Relaxed structures from a DFT study of Al substituting for Mo at the coincidence interface of tetragonal MoSi2(110) with bcc Ta(110)

They can include metastable forms and reference structures, such as a clean host or a free molecule. Learned potentials proposed many of the starting structures, and made any amorphous part.

A periodic cell (AlMo35Si72Ta56), relaxed in r2SCAN with the first 32 atoms held:
164
Lattice="-4.5389 7.8367 0 -9.0132 -7.8367 0 0 0 23.0665" pbc="T T T"
Ta -7.262 -4.161 19.727
Ta -6.916 -1.426 19.727
Ta -9.531 -0.243 19.727
Ta -9.186 2.493 19.727
Ta -10.165 -5.786 19.816
Ta -9.807 -2.971 19.803
Ta -4.37 -2.616 19.803
Ta -12.435 -1.868 19.816
Ta -1.448 -0.834 19.837
Ta -4.012 0.199 19.816
Ta -12.077 0.948 19.803
Ta -6.64 1.302 19.803
Ta -3.717 3.084 19.837
Ta -6.282 4.118 19.816
Si -9.293 -4.247 22.044
Si -4.885 -1.34 22.044
Si -11.562 -0.328 22.044
Si -7.155 2.578 22.044
Si -7.066 -5.446 22.104
Si -4.842 -4.059 22.104
Mo -7.089 -2.794 22.148
Si -9.336 -1.528 22.104
Si -7.111 -0.141 22.104
Si -2.608 -0.109 22.122
Mo -9.358 1.125 22.148
Si -2.557 2.359 22.122
Si -4.878 3.809 22.122
Si -4.826 6.277 22.122
Mo -9.31 -6.772 22.207
Mo -11.579 -2.854 22.207
Mo -4.868 1.185 22.207
Mo -7.137 5.104 22.207
Si -8.206 -6.077 1.316
Mo -10.461 -4.769 1.329
Mo -5.956 -4.751 1.296
Si -8.208 -3.463 1.294
Si -10.475 -2.159 1.317
Si -5.974 -2.121 1.293
Mo -12.73 -0.851 1.328
Mo -8.225 -0.833 1.297
Mo -3.721 -0.816 1.329
Si -10.477 0.455 1.294
Si -5.975 0.494 1.318
Si -1.452 0.475 1.327
Si -8.243 1.797 1.294
Si -3.718 1.778 1.33
Mo -5.991 3.103 1.329
Si -8.245 4.411 1.316
Si -3.721 4.393 1.329
Si -5.986 5.695 1.328
Mo -9.336 -6.711 3.587
Si -7.071 -5.396 3.573
Si -9.354 -4.103 3.575
Si -4.845 -4.106 3.572
Mo -11.605 -2.792 3.589
Mo -7.092 -2.79 3.579
Si -9.338 -1.477 3.575
Si -4.831 -1.478 3.572
Si -11.622 -0.185 3.574
Si -7.114 -0.186 3.575
Si -2.596 -0.186 3.572
Mo -9.361 1.127 3.581
Mo -4.851 1.129 3.592
Si -7.1 2.439 3.578
Si -2.578 2.44 3.578
Si -4.866 3.731 3.58
Mo -7.118 5.044 3.592
Si -4.844 6.358 3.575
Si -8.221 -6.059 5.843
Mo -10.473 -4.753 5.839
Mo -5.963 -4.748 5.848
Si -8.207 -3.434 5.843
Si -10.489 -2.142 5.84
Si -5.987 -2.147 5.838
Mo -12.742 -0.829 5.836
Mo -3.719 -0.829 5.844
Si -10.476 0.484 5.845
Si -1.438 0.486 5.832
Si -8.255 1.77 5.849
Si -3.732 1.772 5.848
Si -8.242 4.395 5.839
Si -3.708 4.4 5.839
Si -5.998 5.694 5.834
Mo -8.225 -0.831 5.856
Si -5.969 0.48 5.853
Mo -5.986 3.084 5.862
Si -2.566 -0.191 8.048
Mo -9.343 -6.733 8.108
Si -7.08 -5.421 8.121
Si -9.346 -4.106 8.09
Si -4.844 -4.089 8.13
Mo -11.595 -2.809 8.083
Mo -7.077 -2.779 8.149
Si -9.354 -1.492 8.124
Si -4.844 -1.484 8.053
Si -11.615 -0.197 8.099
Si -7.11 -0.15 8.147
Mo -9.37 1.127 8.128
Mo -4.838 1.115 8.141
Si -7.123 2.444 8.113
Si -2.598 2.437 8.094
Si -4.847 3.743 8.09
Mo -7.142 5.065 8.098
Si -4.854 6.344 8.085
Mo -10.457 -4.793 10.256
Mo -5.97 -4.745 10.334
Mo -12.736 -0.882 10.262
Mo -8.251 -0.813 10.343
Al -3.791 -0.612 10.319
Mo -6.011 3.174 10.256
Si -8.251 -3.492 10.383
Si -10.494 0.427 10.387
Si -1.348 0.435 10.402
Si -8.285 1.841 10.421
Si -3.778 2 10.411
Si -3.706 4.389 10.36
Si -6.005 5.75 10.367
Si -8.149 -6.194 10.456
Si -10.44 -2.277 10.455
Si -6.12 -2.147 10.466
Si -6.105 0.706 10.485
Si -8.265 4.522 10.459
Ta -5.487 -0.661 12.584
Ta -2.602 1.132 12.613
Ta -8.997 -7.732 12.696
Ta -8.676 -4.935 12.689
Ta -11.308 -3.838 12.668
Ta -2.876 -1.78 12.653
Ta -10.92 -1.019 12.699
Ta -5.166 2.176 12.698
Ta -7.763 3.272 12.704
Ta -4.853 5.074 12.662
Ta -5.744 -3.403 12.773
Ta -8.35 -2.218 12.756
Ta -8.041 0.532 12.798
Ta -10.659 1.707 12.767
Ta -4.017 0.279 15.043
Ta -7.253 -4.191 15.096
Ta -9.835 -3.067 15.097
Ta -4.302 -2.523 15.08
Ta -12.426 -1.941 15.062
Ta -6.9 -1.406 15.086
Ta -1.46 -0.843 15.076
Ta -9.52 -0.284 15.103
Ta -12.105 0.856 15.108
Ta -6.6 1.384 15.107
Ta -1.153 1.97 15.062
Ta -9.182 2.521 15.098
Ta -3.713 3.081 15.087
Ta -6.272 4.188 15.077
Ta -8.711 -5.019 17.39
Ta -5.78 -3.353 17.394
Ta -8.389 -2.237 17.398
Ta -2.877 -1.686 17.421
Ta -10.976 -1.103 17.39
Ta -5.462 -0.573 17.386
Ta -0.016 0.016 17.429
Ta -8.047 0.56 17.401
Ta -2.578 1.12 17.401
Ta -10.663 1.686 17.4
Ta -5.145 2.227 17.431
Ta -7.733 3.348 17.4
Ta -2.283 3.929 17.425
Ta -4.851 5.042 17.405

A periodic cell (AlMo35Si72Ta56), relaxed in r2SCAN with the first 32 atoms held:
164
Lattice="-4.5389 7.8367 0 -9.0132 -7.8367 0 0 0 23.0665" pbc="T T T"
Ta -7.262 -4.161 19.727
Ta -6.916 -1.426 19.727
Ta -9.531 -0.243 19.727
Ta -9.186 2.493 19.727
Ta -10.165 -5.786 19.816
Ta -9.807 -2.971 19.803
Ta -4.37 -2.616 19.803
Ta -12.435 -1.868 19.816
Ta -1.448 -0.834 19.837
Ta -4.012 0.199 19.816
Ta -12.077 0.948 19.803
Ta -6.64 1.302 19.803
Ta -3.717 3.084 19.837
Ta -6.282 4.118 19.816
Si -9.293 -4.247 22.044
Si -4.885 -1.34 22.044
Si -11.562 -0.328 22.044
Si -7.155 2.578 22.044
Si -7.066 -5.446 22.104
Si -4.842 -4.059 22.104
Mo -7.089 -2.794 22.148
Si -9.336 -1.528 22.104
Si -7.111 -0.141 22.104
Si -2.608 -0.109 22.122
Mo -9.358 1.125 22.148
Si -2.557 2.359 22.122
Si -4.878 3.809 22.122
Si -4.826 6.277 22.122
Mo -9.31 -6.772 22.207
Mo -11.579 -2.854 22.207
Mo -4.868 1.185 22.207
Mo -7.137 5.104 22.207
Si -8.205 -6.08 1.314
Mo -10.459 -4.77 1.329
Mo -5.954 -4.752 1.297
Si -8.207 -3.464 1.292
Si -10.473 -2.161 1.317
Si -5.972 -2.122 1.293
Mo -12.728 -0.852 1.329
Mo -8.224 -0.834 1.298
Mo -3.72 -0.816 1.329
Si -10.475 0.454 1.293
Si -5.974 0.493 1.317
Si -1.451 0.473 1.327
Si -8.24 1.795 1.292
Si -3.715 1.777 1.329
Mo -5.989 3.102 1.329
Si -8.242 4.412 1.314
Si -3.719 4.392 1.329
Si -5.983 5.695 1.328
Mo -9.333 -6.713 3.588
Si -7.069 -5.399 3.561
Si -9.352 -4.105 3.574
Si -4.84 -4.106 3.561
Mo -11.6 -2.794 3.591
Mo -7.09 -2.791 3.583
Si -9.336 -1.479 3.576
Si -4.828 -1.478 3.574
Si -11.62 -0.189 3.574
Si -7.111 -0.189 3.576
Si -2.592 -0.187 3.58
Mo -9.358 1.123 3.583
Mo -4.847 1.126 3.591
Si -7.096 2.437 3.574
Si -2.574 2.438 3.579
Si -4.86 3.731 3.578
Mo -7.114 5.045 3.588
Si -4.842 6.356 3.58
Si -8.228 -6.072 5.824
Mo -10.466 -4.756 5.841
Mo -5.954 -4.752 5.842
Si -8.207 -3.439 5.843
Si -10.489 -2.151 5.848
Si -5.972 -2.143 5.841
Mo -12.737 -0.832 5.844
Mo -3.71 -0.835 5.843
Si -10.475 0.475 5.841
Si -5.959 0.483 5.848
Si -1.438 0.477 5.849
Si -8.241 1.771 5.843
Si -3.725 1.772 5.843
Mo -5.982 3.088 5.841
Si -8.219 4.404 5.823
Si -3.709 4.397 5.843
Si -5.996 5.692 5.849
Mo -8.224 -0.834 5.874
Si -7.094 -5.432 8.017
Si -4.815 -4.072 8.015
Mo -9.303 -6.725 8.124
Si -9.346 -4.116 8.112
Mo -11.6 -2.81 8.093
Mo -7.083 -2.821 8.148
Si -9.35 -1.508 8.133
Si -4.844 -1.458 8.116
Si -11.603 -0.209 8.117
Si -7.098 -0.16 8.133
Si -2.58 -0.178 8.1
Mo -4.848 1.142 8.093
Mo -9.364 1.154 8.149
Si -7.101 2.448 8.111
Si -2.587 2.434 8.094
Si -4.847 3.735 8.093
Mo -7.144 5.057 8.124
Si -4.854 6.347 8.1
Al -5.953 -4.754 10.214
Mo -10.446 -4.812 10.272
Mo -12.713 -0.9 10.289
Mo -8.223 -0.834 10.318
Mo -3.734 -0.767 10.288
Mo -6.001 3.145 10.271
Si -8.258 -3.442 10.433
Si -5.992 -2.039 10.38
Si -10.454 0.371 10.383
Si -1.436 0.397 10.39
Si -8.187 1.773 10.432
Si -3.743 1.858 10.378
Si -3.692 4.312 10.378
Si -5.999 5.773 10.391
Si -8.216 -6.253 10.537
Si -10.445 -2.279 10.472
Si -6.002 0.612 10.471
Si -8.231 4.587 10.538
Ta -5.749 -3.412 12.634
Ta -10.703 1.744 12.635
Ta -8.724 -4.923 12.732
Ta -11.302 -3.812 12.693
Ta -2.848 -1.735 12.707
Ta -10.952 -1.005 12.717
Ta -5.499 -0.664 12.715
Ta -0.051 0.066 12.707
Ta -2.592 1.14 12.667
Ta -5.148 2.144 12.693
Ta -7.727 3.255 12.732
Ta -4.845 5.029 12.667
Ta -8.387 -2.2 12.773
Ta -8.065 0.532 12.772
Ta -7.251 -4.187 15.062
Ta -9.833 -3.053 15.112
Ta -4.337 -2.543 15.069
Ta -12.429 -1.937 15.072
Ta -6.919 -1.402 15.088
Ta -1.449 -0.834 15.11
Ta -9.531 -0.266 15.088
Ta -4.022 0.269 15.072
Ta -12.113 0.875 15.069
Ta -6.617 1.384 15.112
Ta -1.152 1.979 15.079
Ta -9.199 2.519 15.062
Ta -3.718 3.084 15.106
Ta -6.285 4.189 15.079
Ta -8.709 -5.02 17.395
Ta -11.292 -3.899 17.436
Ta -5.781 -3.358 17.387
Ta -8.387 -2.236 17.405
Ta -2.881 -1.688 17.43
Ta -10.973 -1.094 17.387
Ta -5.476 -0.574 17.387
Ta -0.016 0.02 17.431
Ta -8.062 0.568 17.405
Ta -2.586 1.126 17.409
Ta -10.668 1.69 17.387
Ta -5.157 2.23 17.436
Ta -7.74 3.352 17.396
Ta -4.85 5.043 17.409

A periodic cell (AlMo35Si72Ta56), relaxed in r2SCAN with the first 32 atoms held:
164
Lattice="-4.5389 7.8367 0 -9.0132 -7.8367 0 0 0 23.0665" pbc="T T T"
Ta -7.262 -4.161 19.727
Ta -6.916 -1.426 19.727
Ta -9.531 -0.243 19.727
Ta -9.186 2.493 19.727
Ta -10.165 -5.786 19.816
Ta -9.807 -2.971 19.803
Ta -4.37 -2.616 19.803
Ta -12.435 -1.868 19.816
Ta -1.448 -0.834 19.837
Ta -4.012 0.199 19.816
Ta -12.077 0.948 19.803
Ta -6.64 1.302 19.803
Ta -3.717 3.084 19.837
Ta -6.282 4.118 19.816
Si -9.293 -4.247 22.044
Si -4.885 -1.34 22.044
Si -11.562 -0.328 22.044
Si -7.155 2.578 22.044
Si -7.066 -5.446 22.104
Si -4.842 -4.059 22.104
Mo -7.089 -2.794 22.148
Si -9.336 -1.528 22.104
Si -7.111 -0.141 22.104
Si -2.608 -0.109 22.122
Mo -9.358 1.125 22.148
Si -2.557 2.359 22.122
Si -4.878 3.809 22.122
Si -4.826 6.277 22.122
Mo -9.31 -6.772 22.207
Mo -11.579 -2.854 22.207
Mo -4.868 1.185 22.207
Mo -7.137 5.104 22.207
Si -8.203 -6.076 1.314
Mo -10.458 -4.769 1.326
Mo -5.953 -4.75 1.294
Si -8.206 -3.463 1.291
Si -10.472 -2.158 1.314
Si -5.971 -2.121 1.289
Mo -12.727 -0.85 1.326
Mo -8.222 -0.832 1.294
Mo -3.717 -0.818 1.325
Si -10.475 0.456 1.291
Si -5.973 0.495 1.311
Si -1.449 0.476 1.324
Si -8.241 1.798 1.289
Si -3.715 1.779 1.321
Mo -5.99 3.107 1.325
Si -8.243 4.413 1.316
Si -3.719 4.395 1.324
Si -5.984 5.697 1.327
Mo -9.329 -6.707 3.582
Si -7.067 -5.394 3.569
Si -9.35 -4.101 3.572
Si -4.845 -4.106 3.569
Mo -11.599 -2.79 3.581
Mo -7.089 -2.79 3.573
Si -9.334 -1.476 3.57
Si -4.832 -1.477 3.564
Si -11.616 -0.184 3.569
Si -7.112 -0.186 3.567
Si -2.589 -0.18 3.566
Mo -9.358 1.127 3.574
Mo -4.845 1.129 3.57
Si -7.1 2.437 3.564
Si -2.57 2.443 3.572
Si -4.856 3.734 3.566
Mo -7.115 5.048 3.601
Si -4.837 6.363 3.572
Si -8.212 -6.063 5.838
Mo -10.472 -4.751 5.835
Mo -5.955 -4.751 5.843
Si -8.199 -3.437 5.839
Si -10.482 -2.137 5.833
Si -5.972 -2.142 5.833
Mo -12.728 -0.83 5.832
Mo -8.213 -0.824 5.849
Mo -3.713 -0.822 5.829
Si -10.47 0.489 5.838
Si -5.951 0.491 5.811
Si -1.437 0.482 5.827
Si -8.238 1.779 5.836
Si -3.735 1.77 5.815
Mo -5.977 3.087 5.823
Si -8.24 4.396 5.841
Si -3.71 4.398 5.829
Si -5.985 5.7 5.836
Mo -9.33 -6.728 8.085
Si -7.072 -5.42 8.124
Si -9.33 -4.116 8.102
Si -4.842 -4.085 8.125
Mo -11.595 -2.813 8.088
Mo -7.083 -2.784 8.122
Si -9.342 -1.503 8.13
Si -4.817 -1.525 8.084
Si -11.602 -0.193 8.1
Si -7.138 -0.175 8.122
Si -2.537 -0.215 8.072
Mo -9.345 1.133 8.129
Si -2.555 2.449 8.085
Si -7.132 2.499 8.095
Si -4.874 3.793 8.072
Mo -7.123 5.071 8.072
Si -4.842 6.363 8.083
Al -4.85 1.132 8.274
Mo -3.747 -0.721 10.216
Mo -5.982 3.141 10.243
Mo -10.451 -4.807 10.27
Mo -5.952 -4.748 10.333
Mo -12.716 -0.883 10.264
Mo -8.213 -0.831 10.339
Si -3.693 4.345 10.343
Si -8.195 -3.491 10.394
Si -5.962 -2.082 10.405
Si -10.473 0.43 10.394
Si -1.426 0.414 10.382
Si -8.247 1.821 10.393
Si -8.29 4.559 10.445
Si -6.023 5.79 10.36
Si -8.156 -6.203 10.454
Si -10.421 -2.285 10.457
Si -6.047 0.646 10.645
Si -3.735 1.896 10.556
Ta -4.86 5.045 12.64
Ta -9.017 -7.77 12.677
Ta -8.685 -4.942 12.694
Ta -2.883 -1.784 12.681
Ta -10.942 -1.027 12.692
Ta -5.486 -0.679 12.747
Ta -2.58 1.092 12.698
Ta -7.791 3.254 12.676
Ta -2.303 3.975 12.67
Ta -5.791 -3.403 12.772
Ta -8.401 -2.213 12.772
Ta -8.046 0.523 12.784
Ta -10.671 1.705 12.765
Ta -5.169 2.159 12.769
Ta -7.267 -4.202 15.101
Ta -9.848 -3.07 15.101
Ta -4.333 -2.538 15.108
Ta -6.926 -1.412 15.114
Ta -1.445 -0.847 15.094
Ta -9.531 -0.282 15.1
Ta -4.012 0.26 15.096
Ta -12.11 0.849 15.105
Ta -6.611 1.379 15.127
Ta -1.145 1.965 15.078
Ta -9.195 2.515 15.096
Ta -3.716 3.076 15.113
Ta -6.284 4.182 15.063
Ta -3.418 5.886 15.06
Ta -8.711 -5.024 17.394
Ta -5.786 -3.361 17.403
Ta -8.397 -2.238 17.404
Ta -2.878 -1.692 17.431
Ta -10.979 -1.104 17.392
Ta -5.47 -0.576 17.403
Ta -0.013 0.012 17.432
Ta -8.056 0.561 17.404
Ta -2.58 1.118 17.412
Ta -10.667 1.68 17.399
Ta -5.153 2.231 17.438
Ta -7.742 3.348 17.393
Ta -2.286 3.932 17.432
Ta -4.851 5.041 17.404

A periodic cell (AlMo35Si72Ta56), relaxed in r2SCAN with the first 32 atoms held:
164
Lattice="-4.5389 7.8367 0 -9.0132 -7.8367 0 0 0 23.0665" pbc="T T T"
Ta -7.262 -4.161 19.727
Ta -6.916 -1.426 19.727
Ta -9.531 -0.243 19.727
Ta -9.186 2.493 19.727
Ta -10.165 -5.786 19.816
Ta -9.807 -2.971 19.803
Ta -4.37 -2.616 19.803
Ta -12.435 -1.868 19.816
Ta -1.448 -0.834 19.837
Ta -4.012 0.199 19.816
Ta -12.077 0.948 19.803
Ta -6.64 1.302 19.803
Ta -3.717 3.084 19.837
Ta -6.282 4.118 19.816
Si -9.293 -4.247 22.044
Si -4.885 -1.34 22.044
Si -11.562 -0.328 22.044
Si -7.155 2.578 22.044
Si -7.066 -5.446 22.104
Si -4.842 -4.059 22.104
Mo -7.089 -2.794 22.148
Si -9.336 -1.528 22.104
Si -7.111 -0.141 22.104
Si -2.608 -0.109 22.122
Mo -9.358 1.125 22.148
Si -2.557 2.359 22.122
Si -4.878 3.809 22.122
Si -4.826 6.277 22.122
Mo -9.31 -6.772 22.207
Mo -11.579 -2.854 22.207
Mo -4.868 1.185 22.207
Mo -7.137 5.104 22.207
Si -8.205 -6.08 1.312
Mo -10.459 -4.77 1.325
Mo -5.953 -4.756 1.294
Si -8.208 -3.465 1.284
Si -10.475 -2.161 1.312
Si -5.971 -2.122 1.284
Mo -12.728 -0.852 1.327
Mo -8.226 -0.831 1.294
Mo -3.72 -0.816 1.325
Si -10.477 0.454 1.292
Si -5.974 0.494 1.312
Si -1.451 0.473 1.325
Si -8.241 1.796 1.292
Si -3.715 1.777 1.326
Mo -5.99 3.102 1.327
Si -8.243 4.41 1.312
Si -3.721 4.392 1.325
Si -5.984 5.695 1.326
Mo -9.335 -6.713 3.582
Si -7.073 -5.4 3.56
Si -9.355 -4.108 3.564
Si -4.84 -4.104 3.562
Mo -11.603 -2.795 3.583
Mo -7.09 -2.793 3.557
Si -9.34 -1.483 3.562
Si -4.826 -1.479 3.564
Si -11.624 -0.19 3.572
Si -7.107 -0.187 3.56
Si -2.593 -0.187 3.575
Mo -9.36 1.125 3.594
Mo -4.846 1.126 3.582
Si -7.095 2.44 3.572
Si -2.574 2.437 3.575
Si -4.861 3.73 3.573
Mo -7.116 5.045 3.583
Si -4.845 6.357 3.573
Si -8.215 -6.066 5.834
Mo -10.459 -4.749 5.836
Mo -5.96 -4.748 5.839
Si -8.197 -3.44 5.791
Si -10.483 -2.145 5.832
Si -5.985 -2.146 5.791
Mo -12.741 -0.838 5.834
Mo -8.221 -0.839 5.839
Mo -3.722 -0.838 5.836
Si -10.482 0.474 5.845
Si -5.967 0.48 5.835
Si -1.44 0.475 5.835
Si -8.238 1.776 5.845
Si -3.728 1.775 5.836
Mo -5.979 3.087 5.834
Si -8.237 4.394 5.832
Si -3.71 4.4 5.836
Si -5.997 5.686 5.836
Mo -9.322 -6.727 8.087
Si -7.063 -5.467 8.12
Si -9.355 -4.137 8.101
Si -4.8 -4.132 8.109
Mo -11.58 -2.81 8.09
Si -9.382 -1.455 8.109
Si -4.827 -1.45 8.102
Si -11.623 -0.204 8.102
Si -2.581 -0.179 8.092
Si -7.119 -0.12 8.121
Mo -9.361 1.125 8.117
Mo -4.86 1.14 8.088
Si -2.588 2.429 8.091
Si -7.098 2.453 8.103
Si -4.848 3.74 8.091
Mo -7.141 5.059 8.09
Si -4.86 6.346 8.09
Al -7.091 -2.794 8.215
Mo -10.442 -4.806 10.269
Mo -5.982 -4.733 10.302
Mo -12.723 -0.893 10.268
Mo -8.203 -0.853 10.302
Mo -3.741 -0.781 10.27
Mo -5.998 3.142 10.27
Si -10.424 -2.289 10.447
Si -10.48 0.432 10.387
Si -1.425 0.394 10.379
Si -8.245 1.818 10.39
Si -3.743 1.854 10.379
Si -3.692 4.323 10.374
Si -8.298 4.538 10.45
Si -6.015 5.761 10.373
Si -8.168 -6.206 10.477
Si -6.015 0.618 10.479
Si -8.206 -3.501 10.55
Si -5.981 -2.085 10.554
Ta -9.027 -7.766 12.683
Ta -8.677 -4.942 12.736
Ta -11.29 -3.833 12.677
Ta -2.885 -1.752 12.678
Ta -10.933 -1.008 12.689
Ta -5.494 -0.645 12.738
Ta -2.581 1.126 12.651
Ta -5.147 2.181 12.684
Ta -7.778 3.259 12.691
Ta -4.851 5.044 12.655
Ta -5.79 -3.4 12.825
Ta -8.38 -2.187 12.823
Ta -8.047 0.54 12.759
Ta -10.661 1.71 12.758
Ta -7.26 -4.196 15.126
Ta -9.845 -3.064 15.121
Ta -4.33 -2.522 15.123
Ta -6.915 -1.391 15.127
Ta -1.446 -0.839 15.091
Ta -9.526 -0.274 15.1
Ta -4.014 0.28 15.073
Ta -12.111 0.854 15.107
Ta -6.602 1.397 15.108
Ta -1.148 1.971 15.072
Ta -9.187 2.523 15.101
Ta -3.715 3.09 15.091
Ta -6.284 4.194 15.065
Ta -3.416 5.894 15.064
Ta -8.708 -5.022 17.4
Ta -5.781 -3.356 17.413
Ta -8.395 -2.231 17.413
Ta -2.879 -1.685 17.433
Ta -10.98 -1.1 17.393
Ta -5.468 -0.564 17.401
Ta -0.015 0.013 17.432
Ta -8.053 0.568 17.402
Ta -2.581 1.125 17.405
Ta -10.662 1.681 17.402
Ta -5.148 2.238 17.432
Ta -7.735 3.35 17.394
Ta -2.284 3.935 17.433
Ta -4.851 5.044 17.404

A slab (AlMo35Si72Ta56), relaxed in r2SCAN with the first 32 atoms held:
164
Lattice="-4.5389 7.8367 0 -9.0132 -7.8367 0 0 0 33.63" pbc="T T F"
Ta -7.262 -4.16 13.429
Ta -6.917 -1.425 13.429
Ta -9.532 -0.241 13.429
Ta -9.186 2.494 13.429
Ta -10.166 -5.785 13.518
Ta -9.808 -2.969 13.505
Ta -4.371 -2.615 13.505
Ta -12.436 -1.866 13.518
Ta -1.448 -0.833 13.539
Ta -4.013 0.201 13.518
Ta -12.078 0.949 13.505
Ta -6.64 1.304 13.505
Ta -3.718 3.086 13.539
Ta -6.283 4.119 13.518
Si -9.293 -4.246 15.746
Si -4.886 -1.339 15.746
Si -11.563 -0.327 15.746
Si -7.155 2.58 15.746
Si -7.067 -5.445 15.807
Si -4.843 -4.058 15.807
Mo -7.089 -2.792 15.85
Si -9.337 -1.526 15.807
Si -7.112 -0.139 15.807
Si -2.609 -0.108 15.824
Mo -9.359 1.126 15.85
Si -2.557 2.36 15.824
Si -4.878 3.811 15.824
Si -4.827 6.279 15.824
Mo -9.31 -6.771 15.909
Mo -11.58 -2.852 15.909
Mo -4.868 1.186 15.909
Mo -7.138 5.105 15.909
Ta -8.697 -5.039 6.499
Ta -5.798 -3.349 6.492
Ta -8.382 -2.234 6.492
Ta -2.897 -1.663 6.496
Ta -10.967 -1.12 6.499
Ta -5.483 -0.545 6.499
Ta -0.001 -0.002 6.496
Ta -8.067 0.569 6.492
Ta -2.584 1.127 6.506
Ta -10.652 1.684 6.492
Ta -5.167 2.255 6.496
Ta -7.752 3.374 6.499
Ta -2.27 3.917 6.496
Ta -4.853 5.045 6.506
Ta -10.147 -5.873 8.775
Ta -7.248 -4.19 8.76
Ta -9.834 -3.074 8.764
Ta -4.346 -2.509 8.764
Ta -12.416 -1.955 8.774
Ta -6.933 -1.393 8.76
Ta -1.449 -0.832 8.776
Ta -9.517 -0.272 8.76
Ta -4.034 0.29 8.774
Ta -12.103 0.844 8.764
Ta -6.616 1.41 8.764
Ta -9.202 2.525 8.76
Ta -3.718 3.086 8.776
Ta -6.303 4.209 8.774
Ta -8.709 -5.014 11.094
Ta -5.782 -3.348 11.097
Ta -8.399 -2.235 11.097
Ta -2.879 -1.686 11.133
Ta -10.978 -1.096 11.094
Ta -5.472 -0.569 11.094
Ta -0.02 0.022 11.133
Ta -8.051 0.57 11.097
Ta -2.584 1.127 11.113
Ta -10.668 1.683 11.097
Ta -5.148 2.232 11.132
Ta -7.741 3.349 11.094
Ta -2.289 3.94 11.133
Ta -4.853 5.045 11.113
Si -8.205 -6.077 18.084
Mo -10.46 -4.769 18.099
Mo -5.955 -4.751 18.066
Si -8.209 -3.463 18.061
Si -10.476 -2.159 18.086
Si -5.973 -2.122 18.059
Mo -12.729 -0.851 18.099
Mo -8.224 -0.833 18.066
Mo -3.719 -0.815 18.096
Si -10.477 0.455 18.062
Si -5.973 0.495 18.085
Si -1.449 0.476 18.095
Si -8.241 1.797 18.062
Si -3.716 1.779 18.098
Mo -5.988 3.103 18.097
Si -8.242 4.411 18.085
Si -3.72 4.393 18.098
Si -5.984 5.695 18.098
Si -7.071 -5.398 20.341
Si -9.351 -4.103 20.347
Si -4.84 -4.107 20.34
Mo -7.091 -2.792 20.342
Si -9.34 -1.479 20.341
Si -4.828 -1.481 20.333
Si -11.62 -0.185 20.347
Si -7.11 -0.186 20.339
Si -2.59 -0.186 20.337
Mo -9.358 1.127 20.347
Si -7.096 2.439 20.347
Si -2.574 2.441 20.349
Si -4.843 6.357 20.348
Mo -9.333 -6.71 20.355
Mo -11.604 -2.793 20.36
Mo -4.847 1.13 20.359
Si -4.861 3.732 20.351
Mo -7.113 5.042 20.359
Si -8.215 -6.06 22.62
Mo -10.47 -4.753 22.616
Mo -5.956 -4.748 22.612
Si -8.209 -3.441 22.616
Si -5.984 -2.151 22.588
Si -10.484 -2.143 22.614
Mo -12.743 -0.83 22.614
Mo -8.221 -0.835 22.611
Mo -3.708 -0.832 22.596
Si -10.479 0.479 22.61
Si -5.964 0.479 22.609
Si -1.43 0.486 22.593
Si -8.244 1.772 22.61
Si -3.723 1.777 22.612
Mo -5.977 3.086 22.636
Si -8.232 4.394 22.609
Si -3.709 4.4 22.616
Si -5.99 5.692 22.611
Si -4.843 -1.491 24.776
Si -2.572 -0.174 24.777
Mo -9.363 1.124 24.848
Mo -9.353 -6.717 24.881
Si -7.067 -5.4 24.905
Si -9.359 -4.1 24.907
Si -4.842 -4.115 24.895
Mo -11.602 -2.788 24.85
Mo -7.074 -2.784 24.879
Si -9.337 -1.471 24.899
Si -11.627 -0.192 24.9
Si -7.119 -0.185 24.895
Mo -4.825 1.095 24.889
Si -7.092 2.441 24.896
Si -2.572 2.451 24.898
Si -4.861 3.731 24.898
Mo -7.128 5.076 24.888
Si -4.834 6.358 24.897
Mo -5.939 -4.755 27.043
Mo -10.488 -4.745 27.045
Mo -12.744 -0.843 27.046
Mo -8.221 -0.82 27.045
Al -3.709 -0.83 27.008
Mo -5.977 3.087 27.035
Si -10.493 -2.144 27.145
Si -10.472 0.48 27.144
Si -8.221 -6.06 27.191
Si -8.206 -3.44 27.19
Si -6.057 -2.195 27.181
Si -1.356 0.532 27.183
Si -6.043 0.576 27.159
Si -8.289 1.748 27.151
Si -3.768 1.892 27.161
Si -8.187 4.281 27.161
Si -3.665 4.426 27.153
Si -5.911 5.599 27.159
